Simulation summary

Calculations on the Ti₂Zr₃N₅ (010) surface (Immm) (film thickness 6.7 Å) with HSE12s yield a workfunction of 2.16 eV.

With PBEsol+DMFT, we obtain for Ir₅Cr (P6̄2m) a maximum long-time d-shell magnetic moment in the paramagnetic phase of 0.285 μ_B, a max. instantaneous d moment of 2.062 μ_B and a quasiparticle mass enhancement of 1.089.

With optB88-vdW, we obtain for VTiN (P3m1) (remark: doubtful: it includes the strain energy of another functional's geometry) a ΔH_f of -1.37 eV atom⁻¹.

With PET-OMAD-S+D3(BJ) (machine-learned potential), we obtain for Pd₄Ba₈Te₃S (C2/m) a polycrystalline transverse sound velocity of 1.707 km/s and a Debye temperature (elastic) of 173.6 K.